{"formula": "cubic AlLa3O", "sg": "Pm-3m", "xc": "r2SCAN+rVV10", "dNN(La–O) [Å]": 2.51, "dNN(La–Al) [Å]": 3.55}
{"formula": "tetragonal In2Ag2La", "sg": "I4/mmm", "xc": "r2SCAN", "Ag–Ag nearest-neighbor distance [Å]": 2.66, "dNN(Ag–In) [Å]": 2.81, "dNN(La–Ag) [Å]": 3.45}
{"formula": "tetragonal Ir3FeCa2Si4", "sg": "P-4m2", "xc": "r2SCAN", "dNN(Fe–Si) [Å]": 2.39, "dNN(Ir–Si) [Å]": 2.39, "dNN(Ca–Ir) [Å]": 3.13}
{"formula": "PdAu4In", "sg": "C2/m", "xc": "r2SCAN", "Au–Au nearest-neighbor distance [Å]": 2.83, "dNN(Pd–In) [Å]": 2.87}